First-principles data

1. Ba3FeTiN4 in P21/m: r2SCAN ΔHf -0.96 eV per atom